Calculated properties

Compound	Space group	System	Functional	Remark	Result
SrB2NbO6	R-3	-	HSE06 hybrid DFT	-	density of electronic states g(E) within roughly 0.4 eV on either side of the Fermi level 0.281 states/eV per atom
L12 Ni3In	-	Cd_In, 1 in 8	BLYP	-	density of electronic states g(E) within roughly 0.4 eV on either side of the Fermi level 1.117 states/eV per atom; spin polarization around the Fermi energy -31.21 %; net magnetic moment of the simulation cell (spin only) 6.056 μ_B; maximum local spin moment 0.269 μ_B
Rh3Te8	R-3	P_Te (4-fold site), 1 in 24	DFT (PBEsol)	-	density of electronic states g(E) within roughly 0.4 eV on either side of the Fermi level 0.313 states/eV per atom
Ga4Al4N5As3	Cm	V_Ga⁰ (next to 2 N), 32-atom cell	r2SCAN meta-GGA	-	density of electronic states g(E) within roughly 0.4 eV on either side of the Fermi level 0.148 states/eV per atom
Pd2Te3	R-3m	V_Te⁰ (6-fold site), 35-atom cell	HSE12s	-	density of electronic states g(E) within roughly 0.4 eV on either side of the Fermi level 0.473 states/eV per atom
full-Heusler Co2FeSi	-	Pb_Fe, 1 in 8	r2SCAN meta-GGA	-	density of electronic states g(E) within roughly 0.4 eV on either side of the Fermi level 0.314 states/eV per atom; net magnetic moment of the simulation cell (spin only) 43.99 μ_B; maximum local spin moment 3.104 μ_B
ZrNbNiP	P2_1/m	-	r2SCAN+rVV10	-	density of electronic states g(E) within roughly 0.4 eV on either side of the Fermi level 0.687 states/eV per atom
TaNb2WS2O6	Cm	-	optPBE-vdW	-	density of electronic states g(E) within roughly 0.4 eV on either side of the Fermi level 0.370 states/eV per atom
Au2Bi3	P6_3/mmc	H_i⁰, 30-atom cell	GAM	-	density of electronic states g(E) within roughly 0.4 eV on either side of the Fermi level 0.376 states/eV per atom
Ca4GaSb	P4/mmm	V_Sb⁰, 24-atom cell	r2SCAN+SOC	-	density of electronic states g(E) within roughly 0.4 eV on either side of the Fermi level 0.374 states/eV per atom
Hf2Nb2CN3	P4/mmm	Mo substituting for Hf (next to 6 N), 1 in 8	MS-B86bl	-	density of electronic states g(E) within roughly 0.4 eV on either side of the Fermi level 0.344 states/eV per atom
AuCu4Sn3	Pmm2	Pt substituting for Au, 1 in 4	r2SCAN+SOC	-	density of electronic states g(E) within roughly 0.4 eV on either side of the Fermi level 0.396 states/eV per atom
LaPtPdIn	R3m	Ag substituting for In, 1 in 8	HSE06 hybrid DFT	-	density of electronic states g(E) within roughly 0.4 eV on either side of the Fermi level 0.398 states/eV per atom
Ti3SnN	Cmcm	-	HSE06 hybrid DFT	-	density of electronic states g(E) within roughly 0.4 eV on either side of the Fermi level 0.420 states/eV per atom
ScCu3Ga2	P63/mmc	neutral Ga interstitial, 36-atom cell	DFT-LDA	-	density of electronic states g(E) within roughly 0.4 eV on either side of the Fermi level 0.340 states/eV per atom
Nb2V5Mo5	C2/m	Mo_Nb⁰, 36-atom cell	DFT (PBEsol)	-	density of electronic states g(E) within roughly 0.4 eV on either side of the Fermi level 0.882 states/eV per atom
Ba3Hf2BiO9	P-3	Sr_Ba (site 2 of 2), 1 in 9	HSE06 hybrid DFT	doubtful: the average over energy may be far from the value at the Fermi level itself, and can even change the other way	density of electronic states g(E) within roughly 0.4 eV on either side of the Fermi level 0.180 states/eV per atom
L12 TiAl3	Pm-3m	-	r2SCAN meta-GGA	-	density of electronic states g(E) within roughly 0.4 eV on either side of the Fermi level 0.531 states/eV per atom
Pd5Al3	P6_3/mcm	V_Pd⁰ (15-fold site), 32-atom cell	DFT (PBEsol)	-	density of electronic states g(E) within roughly 0.4 eV on either side of the Fermi level 0.334 states/eV per atom
Ag6Cu	I4/mmm	-	v2-sregTM	-	density of electronic states g(E) within roughly 0.4 eV on either side of the Fermi level 0.273 states/eV per atom
RhNiAl2	P4/mmm	-	r2SCAN+rVV10	doubtful: the average over energy may be far from the value at the Fermi level itself, and can even change the other way	density of electronic states g(E) within roughly 0.4 eV on either side of the Fermi level 0.467 states/eV per atom
Ir2Ga	P2/m	V_Ir⁰ (next to 2 Ga and 10 Ir), 24-atom cell	SOGGA	-	density of electronic states g(E) within roughly 0.4 eV on either side of the Fermi level 0.647 states/eV per atom
Fe3RhCo2	P4/mmm	-	DFT (PBEsol)	-	density of electronic states g(E) within roughly 0.4 eV on either side of the Fermi level 0.949 states/eV per atom; spin polarization around the Fermi energy -59.73 %; maximum local spin moment 2.929 μ_B
Au12Ag3Cu	P4/mmm	V_Au⁰ (site 3 of 5), 32-atom cell	r2SCAN+SOC	-	density of electronic states g(E) within roughly 0.4 eV on either side of the Fermi level 0.295 states/eV per atom
Sc2TiSnN	P4/mmm	Fe_Sn, 12.5% Fe	HSE06 hybrid DFT	doubtful: the cells may be in different spin or electronic states, so their differences needn't come from the stated change	density of electronic states g(E) within roughly 0.4 eV on either side of the Fermi level 0.369 states/eV per atom
AgCuNiSn	R-3m	neutral Ni vacancy, 32-atom cell	r2SCAN+rVV10	-	density of electronic states g(E) within roughly 0.4 eV on either side of the Fermi level 0.388 states/eV per atom
BaCaTa2O6	P4/mmm	-	DFT (PBEsol)	-	density of electronic states g(E) within roughly 0.4 eV on either side of the Fermi level 0.251 states/eV per atom
BaPdSi3	I4mm	Bi_Si (5-fold site), 1 in 15	v2-sregTM	-	density of electronic states g(E) within roughly 0.4 eV on either side of the Fermi level 0.338 states/eV per atom
Ba6O5F	C2/m	Cl_O (site 3 of 3), 1 in 15	HSE06 hybrid DFT	-	density of electronic states g(E) within roughly 0.4 eV on either side of the Fermi level 0.202 states/eV per atom
TaNiGe	P-62m	V_Ni⁰, 27-atom cell	DFT (PBEsol)	-	density of electronic states g(E) within roughly 0.4 eV on either side of the Fermi level 0.625 states/eV per atom
NbRuPt2	P4/mmm	Cu substituting for Pt, 12.5% Cu	r2SCAN meta-GGA	-	density of electronic states g(E) within roughly 0.4 eV on either side of the Fermi level 0.495 states/eV per atom
Hf2Nb2WC5	R3m	-	v2-sregTM	-	density of electronic states g(E) within roughly 0.4 eV on either side of the Fermi level 0.286 states/eV per atom